DFT results

## In2SeS, 2D form
HSE06@PBE results
remark: doubtful
electron affinity: 4.47 eV

## BiSbS3, sheet, on the lattice of BiSbSe3
rSCAN results
remark: doubtful
electron affinity: 5.79 eV

## GaSe, 2D form, at the lattice parameters of GaS
DFT-LDA results
electron affinity: 3.63 eV

## ScSbSe3, 2D form
GGA-PBE results
remark: doubtful
electron affinity: 3.55 eV